DFT results

At the PBE+U level, TlFeSiO4 [P213] shows a mean atomic volume of 18 Å^3/atom.